Simulation summary

Calculations on an O atom (bonded to 2 In and 1 Ga; 3.80 Å from the defect) at an O vacancy (charge 0; the missing O was bonded to 2 In and 1 Ga; nearest metals Ga at 1.7 Å, In at 2.0 Å, In at 2.5 Å, Zn at 2.9 Å and In at 3.0 Å) in a-InGaZnO4 cooled at a rate of 270 × 10¹² K/s with LAK on r2SCAN geometries (remark: such values missed their lab check; a learned potential made the glass) yield a NQCC C_Q for ¹⁷O of 2.85 MHz. Calculations on an interstitial Fe atom in 4H-CSi (4H polytype, charge -1, spin 1/2, about C1 symmetry, nucleus: C with 4 Si at 1.78 to 1.94 Å and 1 Fe at 2.02 Å, 2.02 Å from the atom with the most spin) with HSE06 yield a smallest-magnitude principal value of the ¹³C hyperfine tensor of -5.04 MHz, an A(¹³C) principal value (second largest in magnitude) of -10.1 MHz, a ¹³C hyperfine tensor eigenvalue with the largest absolute value of -11.1 MHz and a core polarisation term of the ¹³C isotropic HFCC of 0.34 MHz. With CCSD(T)//ωB97X-D3(BJ), we obtain for the gas-phase dissociative ionization e⁻ + TiCl2I → TiClI + Cl⁺ + 2 e⁻ (remark: not checked against measurements) a 0 K thermochemical threshold energy of 17.40 eV. With harmonic transition-state theory on optB88-vdW//rev-vdW-DF2, we obtain for the reaction Ru(Me-amd)* → Ru* + Me-amd* on Ru(10-15) (Me-amd: N,N'-dimethylacetamidinate) (remark: the same calculation in rev-vdW-DF2 missed its lab check on barriers; no saddle was found on the path) a log10 of the forward rate constant in s⁻¹ at 200 °C of 11.4, a log10 of the forward rate constant in s⁻¹ at 300 °C of 11.8, a log10 of the forward rate constant in s⁻¹ at 400 °C of 12.2 and a 300 °C reverse rate constant per site at unit coverages, log10(k/s⁻¹) of 10.0. With DD-RSH-CAM, we obtain for an interstitial Ti atom in zinc-blende AsGa (F-43m, no. 216) a shortest Ti–Ga separation, defect charge +2 of 2.66 angstrom and a shortest Ti–Ga separation, defect charge +1 of 2.61 angstrom. Calculations on the Ge-vacancy pair (Ge(Si)–Va(Si)) in Si-I (net spin 1 μB at charge +1 and 0 μB at charge 0) with r²SCAN (remark: the spin is unsure; a lower electronic state was found; such values missed their lab check) yield an effective vibrational quantum ħΩ at charge +1 along the generalized coordinate Q between charge states +1 and 0 of 13 meV, a relaxation energy in charge state 0, from the equilibrium geometry of charge state +1 of 0.30 eV, a Huang–Rhys factor S for relaxation in charge state 0 from the geometry of charge state +1 of 24, an effective vibrational quantum ħΩ at charge 0 along the generalized coordinate Q between charge states +1 and 0 of 12 meV and an emission FWHM at 0 K for electron capture in charge state +1 of 0.03 eV. With HSE06 ΔSCF on r2SCAN+rVV10 geometries, we obtain for a Cl atom (in a molecule with no bond to the surface; bonded to Si; accepting 2 H bonds from O) of intact adsorbed SiMe3Cl on a-SiO2 functionalized with OH at 4.1 groups/nm² (coverage 0.69 per nm²) (remark: not checked against measurements; one small patch, and a learned potential made the glass; the surface is metastable, as it has a lower form) a ΔBE(Cl 2p3/2) relative to gas-phase (CH3)3SiCl (Cl bonded to Si) of 0.10 eV. Calculations on the reaction Co(NO)* → Co* + NO* on Co/Si-terminated CoSi(100) precovered with 15.4 Si per nm² (1.17 nm² cell) with harmonic transition-state theory on optB88-vdW//rev-vdW-DF2 (remark: the same calculation in rev-vdW-DF2 missed its lab check on clean surfaces' barriers; the surface itself rearranges; the layer rearranges into a higher form than its reference, and a lower one may exist; the program warned about an electronic state) yield a 300 °C reverse rate constant per site at unit coverages, log10(k/s⁻¹) of -2.6. With HSE06, we obtain for a F atom occupying an O lattice site in tetragonal HfO4Si (I4_1/amd, no. 141) (in its lowest form at each charge) (remark: a doubtful state; not checked against measurements) a formation enthalpy change ΔHf of the defect (q = -1, EF = E_VBM) at -1.5% hydrostatic volumetric strain of 102 meV, a formation enthalpy change ΔHf of the defect (q = -1, EF = E_VBM) at +1.5% hydrostatic volumetric strain of -113 meV, a formation energy at -2% (001) biaxial strain relative to the unstrained crystal, charge state -1, Fermi level at the valence band maximum of -6 meV, a formation energy at +2% (001) biaxial strain relative to the unstrained crystal, charge state -1, Fermi level at the valence band maximum of -21 meV, a formation energy at -1% strain under [100] uniaxial stress relative to the unstrained crystal, charge state -1, energetically most favourable orientation, Fermi level at the valence band maximum of -17 meV and a formation energy at +1% strain under [100] uniaxial stress relative to the unstrained crystal, charge state -1, energetically most favourable orientation, Fermi level at the valence band maximum of -23 meV. Calculations on orthorhombic BaIn2 (Imma, no. 74) (r2SCAN structure, axes a < b < c) with r2SCAN + Boltzmann transport with a constant mean free path (remark: this method missed its lab check; the bands' parts of the mean Hall coefficient nearly cancel, so unequal scattering could change even its sign) yield a normal Hall coefficient at 295 K (low field along a, negative for n-type conduction) of 9.10 ×10⁻¹⁰ m³/C, an ordinary RH (B ∥ b, B → 0, 295 K) of 15.5 ×10⁻¹⁰ m³/C, an ordinary weak-field Hall coefficient at 295 K with the field along the c axis (negative for electron-like carriers) of 4.06 ×10⁻¹⁰ m³/C and an ordinary Hall effect (OHE) coefficient averaged over orientations at 295 K (weak field, negative for electrons) of 9.55 ×10⁻¹⁰ m³/C. Calculations on the Sc-vacancy pair (Sc(Ga)–Va(N)) in alpha-GaN (net spin 0 μB at charge +1 and 1 μB at charge 0) with HISS (remark: this method missed its lab check) yield an ε(+/0) − Ev of 3.12 eV and an Ec − ε(+/0) of 0.94 eV. Calculations on a Na atom occupying a Hf lattice site in m-HfO2 (net spin 1 μB at charge -2 and 0 μB at charge -3) with HSE06 (remark: one charge is never the lowest (negative U)) yield an ε(2-/3-) − Ev of 1.38 eV and an Ec − ε(2-/3-) of 4.34 eV. With r2SCAN+rVV10, we obtain for polar orthorhombic (Pca21) ZrO2 with Al on 6.25% of the cation sites and compensating vacancies on 1.56% of the O sites ((111) film at -1% biaxial strain, one quasi-random Zr30Al2O63 cell) (remark: the polar phase is strongly distorted) an average Bader charge per Al atom of 2.59 e, an average Bader charge per Zr atom of 2.69 e and an average Bader charge per O atom of -1.36 e. Calculations on the reaction CH2CH* → CH2* + CH* on Al/Rh-terminated RhAl(110) with harmonic transition-state theory on RPBE//rev-vdW-DF2 (remark: the saddle has no imaginary mode on a rigid slab) yield a log10 of the forward rate constant in s⁻¹ at 200 °C of -3.9, a log10 of the forward rate constant in s⁻¹ at 300 °C of -0.9, a log10 of the forward rate constant in s⁻¹ at 400 °C of 1.2 and a 300 °C reverse rate constant per site at unit coverages, log10(k/s⁻¹) of 8.3. Calculations on atomic Cl adsorbed on bare MgO(100) (coverage 0.71 per nm²) with HSE06-D3//r2SCAN+rVV10 (remark: not checked against measurements) yield an adsorbate binding energy Eb (more negative = stronger binding) of -1.41 eV and an adsorption energy using one-half the total energy of free Cl2 as the zero of -0.09 eV. With transition-state theory on r2SCAN+rVV10, we obtain for the reaction O-H* + SiMe2Cl2 → O-SiMe2Cl* + HCl (SiMe2Cl2 = dichlorodimethylsilane) on amorphous Al2O3 with 7.2 OH per nm² (1.11 nm² cell, gas at 10 Pa) (remark: this method missed its lab check on sticking probabilities; one patch of a glass that a learned potential made; the slab has a lower form) an Ea(from adsorbed state, 250 °C) in the Arrhenius rate law of 0.02 eV, a log10 A (s⁻¹), reaction from the adsorbed state, 250 °C of 13.0, a log10 k_fwd (k_fwd in s⁻¹, adsorbed reactant) at 250 °C of 12.8 and a log10 of the reactive sticking coefficient at 250 °C of 0.0. Calculations on an O atom (bonded to 4 Al at 1.83 to 2.01 Å; 2.2 Å from the defect's centre; 2.6 Å into the amorphous Al2O3 from the interface at the Ga face (0001) of Al0.25Ga0.75N) at an O vacancy (charge +2; 0.8 Å into the amorphous Al2O3 from the interface at the Ga face (0001) of Al0.25Ga0.75N) in a stack of Al2O3 on Al0.25Ga0.75N(0001) with r2SCAN ΔSCF on HSE06 geometries (remark: atoms' shifts narrowly missed their lab check; one small model of the interface; the glass has partly ordered) yield a ΔBE(O 1s) vs. the interior mean of defect-free amorphous Al2O3 of 2.03 eV. With r2SCAN ΔSCF, we obtain for beta-Ga2O3 (C2/m) (atom: O with 3 Ga at 1.84 to 1.94 Å, the lower in binding energy of 2 such) (remark: such values missed their lab check) an O 1s binding energy minus its site-averaged value in the defect-free lattice of -0.22 eV. Calculations on an ordered monolayer of the phosphonic acid C4H11O3P (R-PO(OH)2 → RPO3* + H2, R = butyl) on (100) face of bare copper with optB88-vdW on rev-vdW-DF2 geometries (remark: this kind of calculation missed its lab check) yield a molecular areal density of lowest energy per molecule (candidates 3.94, 4.51 and 5.26) of 3.94 molecules/nm². Calculations on solid Ru(C5H4Me)2 (molecular crystal, space group P21/c, 4 formula units per primitive cell, hypothetical packing copied from the Fe analogue) with rev-vdW-DF2 (remark: this method missed its lab check on differences between like compounds) yield a vibrational zero-point energy of the vapour relative to the solid of -3.0 kJ mol⁻¹. With HSE06-D3(BJ)//r2SCAN+rVV10, we obtain for the reaction Si2H6 → SiH2(SiH3)* + H* (opening one of the surface's Si-Ge bonds) on Si0.5Ge0.5(100)-(2×1):Cl (1 Cl per dimer atom) (1.22 nm² cell) (remark: r2SCAN+rVV10 missed its lab check on barriers; a lower path may exist; one random arrangement of the alloy) a transition-state energy relative to the separated reactants of 1.57 eV. Calculations on the carbon-depositing step CHC* → CH* + C* on the (111) face of molybdenum with optB88-vdW//rev-vdW-DF2 (remark: not checked against measurements) yield a reaction energy with each species adsorbed separately of 0.41 eV. Calculations on the reaction aniline → NHPh* + H* (by N-H scission, on the surface's metal atoms) on bare tetragonal W2N(001), of the β-Mo2N type (1.46 nm² cell, gas at 10 Pa) with transition-state theory on optB88-vdW//r2SCAN+rVV10 (remark: r2SCAN+rVV10 missed its lab check on sticking probabilities; assumes that the H is carried off; its electronic state is in doubt; the slab has a lower form; with estimated vibrations) yield a log10 of the net turnover frequency in s⁻¹ at 150 °C, neglecting competing reactions of 1.9, a log10 of the net turnover frequency in s⁻¹ at 250 °C, neglecting competing reactions of 3.8, a log10 of the net turnover frequency in s⁻¹ at 350 °C, neglecting competing reactions of 4.3 and a log10 of the net turnover frequency in s⁻¹ at 450 °C, neglecting competing reactions of 4.3. With r2SCAN+rVV10 on r2SCAN geometries, we obtain for the recoil ejection of TiO from the surface of initially clean TiN(100) surface with O added to a coverage of 1.4 × 10¹⁴ cm⁻² (kick along the outward normal to the group TiO as a whole, which has 5 Ti-N bonds to the surface and whose Ti lies 1.66 Å below the highest atom, 0.71 nm² cell at 0 K) (remark: not checked against measurements) an energy cost of removing a neutral TiO group with both fragment and surface held rigid of 8.02 eV.